Simulation summary

With MACE-MPA-0 (machine-learned potential), we obtain for K4Pt2Te3Se (Cm) (+1.6% biaxial strain in the (100) plane) an E_strain of 2.944 meV/atom and an average in-plane normal stress (+ tensile, − compressive) of 0.902 GPa. With GGA-PBEsol, we obtain for InAl4N2As3 (I-4m2) a c33 of 101.4 GPa, a c44 of 44.90 GPa, a ν_VRH of 0.341, a Vickers hardness (empirical model) of 5.128 GPa, a polycrystalline longitudinal elastic wave velocity vl of 5.594 km s⁻¹ and a polycrystalline transverse sound velocity of 2.749 km s⁻¹. With AM05, we obtain for the titanium silicide Ti5Si (P-62m, hexagonal) (at 5 gigapascals) (remark: doubtful: it includes the strain energy of another functional's geometry) an enthalpy difference with respect to the R32 structure of 39.56 meV/atom. Calculations on the Cd-Dy compound Cd3Dy (I4/mmm, tetragonal) (+1.2% strain applied along the [110] axis) with GGA-PBEsol yield a mean atomic volume of 22.2 Å^3/atom. Calculations on Sr2TeCl2 (R-3m) with r2SCAN+rVV10 yield an enthalpy of formation of -2.48 eV per atom. Calculations on Al4CO4 (Cmc21) (+4.5% shear strain between [010] and [100]) with LAK yield a conduction-band effective mass of 0.40 m_e. With GGA-PBEsol, we obtain for Sr2OTe (P4/nmm, tetragonal) (at 8 gigapascals) an onset energy of strong light absorption (abs. coeff. 10/μm) of 2.885 eV, a reflectivity at 589 nm of 22.20 %, an optical constant n at 589 nm of 2.776, an absorption index k at 589 nm of 0.119, an optical constant n at 193 nm of 2.000 and an absorption index k at 193 nm of 1.915. With r2SCAN+rVV10, we obtain for Ge3Pb8C (P3m1, trigonal) a density of states within about 0.4 eV of the Fermi energy of 0.279 states/eV per atom. Calculations on Ba2HfOS3 (Immm) with HSEsol yield a calculated band gap Eg of 2.52 eV. With mBJ, we obtain for the cadmium mercury sulfide Cd3HgS4 (Amm2, orthorhombic) (biaxial ε∥ = +0.75%, (010) plane) a median photon energy of the optical transitions of 6.836 eV. Calculations on the Cu-Ag compound Cu3Ag (Pmm2, orthorhombic) with LDA yield a density of states within about 0.2 eV of the Fermi energy of 0.321 states/eV per atom. With SevenNet-0 (machine-learned potential), we obtain for Mn6S4SeTe (Cm, monoclinic) (remark: not the ground state) a mean atomic volume of 24.6 Å^3/atom.